Compound, Case, Theory, Remark, Result
amorphous Ni₂Al₃ (a-Ni₂Al₃), "melt-quenched, frozen ions", PBEsol + Kubo-Greenwood, the same calculation in r2SCAN missed its lab check on glasses; a learned potential made the glass, residual electrical resistivity 109 μΩ cm
β-Si₃N₄(0001) covered with NH₂ (6.0 nm⁻²) and NH (6.0 nm⁻²), "band of the Si-N stretch of NH bonded to Hf and Si (mixed with the motion of the slab's own bonds; one mode per cell) at the reacting site after the step N-H* + Hf(NMe2)4 → N-Hf(NMe2)3* + HNMe2, cell covering 1.5 square nanometres", PBEsol, the product may have lower forms, mean bond length ⟨r⟩ of the stretching bonds 1.711 Å